Computed values

interstitial O near the interface of SiO2 on the polar faces of 4H-SiC (model 3), 0.7 Å into the amorphous SiO2 from interface 1, the Si face, (0001), of 4H-SiC against SiO2, bonded to 1 C + 1 Si at charge +2, bonded to 2 Si at charge -2
functional: HSE06
remark: one site in one model; a metastable level; this method missed its lab check; includes rebonding
optical charge-transition level from charge +1 to 0, relative to the 4H-SiC VBM: 1.72 eV
Franck-Condon relaxation energy in charge state 0 after the vertical transition from +1: 1.43 eV
mass-weighted displacement ΔQ between charge states +1 and 0: 2.3 amu^½ Å